DFT results

## Sr4MgIn [P4/mmm]
r²SCAN results
bare intraband plasma frequency ħω_p: 3.02 eV
lowest principal unscreened plasma frequency: 1.95 eV
ħω of the lowest plasmon: 8.92 eV
Q_LSP (−ε′/ε″) at 633 nm: 1.2
solar absorptance at zero transmittance: 36 %
visible transmittance T_vis at a film thickness of 10 nm: 58 %